{"compound": "indium sulfide (In2S3)", "space_group": "C2/m", "method": "r2SCAN meta-GGA", "hole effective mass along [001] [m0]": 0.45, "hole effective mass along a* [m0]": 7.4, "hole eff. mass (b direction) [m0]": 20}
{"compound": "Co2P3O10", "space_group": "P-1", "method": "r²SCAN+U", "hole effective mass along a direction 18° from [101] [m0]": 18}